Simulation summary

a free-standing (111) film of 6 cation layers cut from polar orthorhombic (Pca21) HfO2 (polar axis c, with 1 × (OH⁻ added on the positive face and H⁺ added on the negative face), doped with 1 Ti for Hf per 45 Å² cell, dopants in the outermost cation layer at the polarization's negative face) was studied in LDA on r2SCAN+rVV10 geometries (remark: not checked against measurements), where its E_sol (from rutile TiO2, releasing m-HfO2) equals 0.129 eV per Ti.